Calculations on Al2TeSe4 in I4/m (under biaxial strain of +2% in the (001) plane, other dimensions fixed) with r2SCAN+D3(BJ) yield a computed VBM–CBM gap of 1.73 eV.